First-principles data

Task: estimate the LDA result for In3LaAs2 (P-3m1) (in the Li3LaAs2 lattice).
Answer: DOS near EF (about ±0.2 eV) 0.546 states/eV per atom

Q: What does HISS give for Nb3Ti2Mo2 (R-3m)?
A: The DOS near EF (about ±0.2 eV) is 0.752 states/eV per atom.

Task: estimate the OFR2 result for LiCu3 (Pm-3m) (remark: doubtful: the k-mesh, or the interpolation on it, may be too coarse).
Answer: DOS near EF (about ±0.2 eV) 0.342 states/eV per atom and mean magnitude of the group velocity on the Fermi surface 7.449 10⁵ m/s

Task: estimate the PBEsol result for Ta4FeIr3 (I4/mmm).
Answer: DOS near EF (about ±0.2 eV) 0.879 states/eV per atom, shear modulus (VRH average) 90.43 GPa, VRH-averaged elastic modulus E 245.3 GPa, C11 343.9 GPa, C12 259.2 GPa and C13 228.5 GPa

Task: estimate the r2SCAN result for Ca3RhCu (P21/m) (remark: doubtful).
Answer: DOS near EF (about ±0.2 eV) 0.350 states/eV per atom

Task: estimate the MVS result for ordered W0.5Mo0.5Pd2 (P4/mmm) (+1.5% shear deformation between [001] and [110]).
Answer: DOS near EF (about ±0.2 eV) 0.720 states/eV per atom

Task: estimate the r2SCAN result for La2CuN3 (Immm) (+1.2% (100) biaxial strain).
Answer: DOS near EF (about ±0.2 eV) 0.541 states/eV per atom, spin polarisation near the Fermi level -46.60 %, largest on-site spin moment 0.137 μB, E_strained − E_unstrained 4.010 meV atom⁻¹ and average in-plane stress (tensile positive) 3.380 GPa

Task: estimate the r2SCAN+SOC result for UNi4Zn (F-43m) (+0.8% biaxial strain in the (001) plane).
Answer: DOS near EF (about ±0.2 eV) 1.225 states/eV per atom, E_strained − E_unstrained 1.242 meV atom⁻¹ and average in-plane stress (tensile positive) 1.817 GPa